DFT results

Calculations on Se on Si's site next to a vacancy of Si in diamond cubic Si in Fd-3m (charge 0, spin 1, about C3v symmetry, nucleus: Se with 3 Si at 2.43 Å, part of the defect, 3.71 Å from the atom with the most spin) with r2SCAN on HSE06 geometries (remark: the ground state is unsure) yield a Voronoi atomic spin population ρ of 0.018 electrons.
With HSE06, we obtain for the C self-interstitial (C<sub>i</sub>) in 4H-silicon carbide (4H polytype, charge -1, spin 1/2, about Cs symmetry, nucleus: Si with 4 C at 1.78 to 1.90 Å, 1.78 Å from the atom with the most spin, the higher in isotropic coupling's size of 2 such) a Voronoi atomic spin population ρ of 0.017 electrons, a local s-channel spin population (PAW-sphere projection) of -0.004 electrons, a local p-channel spin population (PAW-sphere projection) of -0.009 electrons and a d-orbital spin population in the atom's PAW sphere of 0.015 electrons.